Compound & Space group & lab value & Theory & Birefringence δ & Index of refraction \\
\hline
K$_6$Ti$_2$O$_7$ & P2$_1$/c, #14 & - & HSE06, of the electrons alone, at long wavelengths & 0.014 & 1.597 \\
Na$_2$MnSiO$_4$ & Pc, #7 & - & HSE06, on the structure from r2SCAN, of the electrons alone, at long wavelengths & 0.021 & 1.605 \\
NaAgGa$_2$O$_4$ & P$\bar{3}$m1, #164 & - & r2SCANh, of the electrons alone, at long wavelengths & 0.193 & 2.044 \\
PbAl$_2$O$_5$ & Cmcm, #63 & - & r2SCANh, of the electrons alone, at long wavelengths & 0.212 & 1.945 \\
ordered BeGeAs$_{0.5}$P$_{1.5}$ & C2, #5 & - & r2SCANh, of the electrons alone, at long wavelengths & 0.035 & 3.071 \\
MgMnF$_5$ & P$\bar{1}$, #2 & - & HSE06, on the structure from r2SCAN+U, of the electrons alone, at long wavelengths & 0.062 & 1.470 \\
MgBeSn$_2$As$_4$ & I$\bar{4}$, #82 & - & B3LYP, of the electrons alone, at long wavelengths & 0.011 & 3.279 \\
Pb$_2$TeBr$_2$ & C2/m, #12 & - & HSEsol, of the electrons alone, at long wavelengths & 0.634 & 2.601 \\
pyrochlore Pr$_2$Zr$_2$O$_7$ & - & - & r2SCANh, of the electrons alone, at long wavelengths & 0.000 & 2.057 \\
HgBeS$_2$ & I$\bar{4}$2d, #122 & - & HSEsol, of the electrons alone, at long wavelengths & 0.118 & 2.520 \\
chalcopyrite ZnGeP2 & I-42d & size of the birefringence = 0.039 (single crystal, positive uniaxial), refractive index = 3.1 (chalcopyrite, mid-infrared) & HSEsol, of the electrons alone, at long wavelengths & 0.030 & 3.123 \\
Na$_3$Ga$_3$Te$_2$O$_{12}$ & Ia$\bar{3}$d, #230 & - & r2SCANh, of the electrons alone, at long wavelengths & 0.000 & 1.792 \\
M'-DyTaO$_4$ & - & - & r2SCAN0, of the electrons alone, at long wavelengths & 0.082 & 1.988 \\
FeVMoO$_7$ & P$\bar{1}$, #2 & - & HSE06, on the structure from r2SCAN+U, of the electrons alone, at long wavelengths & 0.141 & 2.001 \\
beta-TaON & P21/c & - & HSE06, of the electrons alone, at long wavelengths & 0.245 & 2.672 \\
Mg$_2$GeO$_4$ & Fd$\bar{3}$m, #227 & refractive index = 1.768 (spinel, at 589 nm) & HSE06, of the electrons alone, at long wavelengths & 0.000 & 1.758 \\